Q: What does r2SCAN shifted to the HSE06 gap give for monoclinic SrZrGeO5 (C2/c)?
A: The refractive index at 589 nm nearly normal to the bc plane is 1.83, the nb(589 nm) is 1.86 and the n(589 nm) at 5° from c is 1.91.